Formula  Space group  Method  Remark  Formation energy from the elements [eV/atom]
orthorhombic AgNCO  No. 63  TPSS  doubtful: it includes the strain energy of another functional's geometry  0.43